{"compound": "KAu", "space_group": "No. 225", "method": "r2SCAN+rVV10, without spin-orbit coupling, at 300 K", "density-of-states mass of the electrons [mₑ]": 0.99, "density-of-states mass of the holes [mₑ]": 19.95}
{"compound": "K2TiTeO6", "space_group": "No. 225", "method": "r2SCAN", "density-of-states mass of the electrons [mₑ]": 0.92, "density-of-states mass of the holes [mₑ]": 7.03, "electrons' least distance to the next band, among the states near their edge [eV]": 0.83, "electron mass in the lightest direction [mₑ]": 0.45, "electron mass in the heaviest direction [mₑ]": 0.45, "distance from the electrons' edge to the other spin's [eV]": 0.00}
{"compound": "AlGeSi2Te", "space_group": "No. 166", "method": "r2SCAN+rVV10, without spin-orbit coupling, at 300 K", "density-of-states mass of the electrons [mₑ]": 1.79, "density-of-states mass of the holes [mₑ]": 0.80}
{"compound": "K2SnSi3O9·H2O", "space_group": "No. 14", "method": "r2SCAN", "density-of-states mass of the electrons [mₑ]": 0.50, "density-of-states mass of the holes [mₑ]": 10.55, "electrons' least distance to the next band, among the states near their edge [eV]": 0.82, "electron mass in the lightest direction [mₑ]": 0.47, "electron mass in the heaviest direction [mₑ]": 0.56, "distance from the electrons' edge to the other spin's [eV]": 0.00}
{"compound": "BaCaMgCd6P6", "space_group": "No. 149", "method": "r2SCAN", "density-of-states mass of the electrons [mₑ]": 0.24, "density-of-states mass of the holes [mₑ]": 0.83, "electrons' least distance to the next band, among the states near their edge [eV]": 0.77, "electron mass in the lightest direction [mₑ]": 0.18, "electron mass in the heaviest direction [mₑ]": 0.19, "distance from the electrons' edge to the other spin's [eV]": 0.00}
{"compound": "ordered Mg0.25Zn0.75O", "space_group": "No. 31", "method": "r2SCAN", "density-of-states mass of the electrons [mₑ]": 0.26, "density-of-states mass of the holes [mₑ]": 3.65, "electrons' least distance to the next band, among the states near their edge [eV]": 4.16, "electron mass in the lightest direction [mₑ]": 0.27, "electron mass in the heaviest direction [mₑ]": 0.27, "distance from the electrons' edge to the other spin's [eV]": 0.00}
{"compound": "Mg3(SeO4)2F2", "space_group": "No. 14", "method": "a calculation of effective masses (r2SCAN on HSE06's structure, without spin-orbit coupling)", "density-of-states mass of the electrons [mₑ]": 0.58, "density-of-states mass of the holes [mₑ]": 14.36, "mean hole mass [mₑ]": 9.44, "electrons' least distance to the next band, among the states near their edge [eV]": 1.09, "electron mass in the lightest direction [mₑ]": 0.56, "electron mass in the heaviest direction [mₑ]": 0.65}
{"compound": "CaGaB2O5(OH)", "space_group": "No. 33", "method": "r2SCAN", "density-of-states mass of the electrons [mₑ]": 0.54, "density-of-states mass of the holes [mₑ]": 11.72, "electrons' least distance to the next band, among the states near their edge [eV]": 0.59, "electron mass in the lightest direction [mₑ]": 0.53, "electron mass in the heaviest direction [mₑ]": 0.55, "distance from the electrons' edge to the other spin's [eV]": 0.00}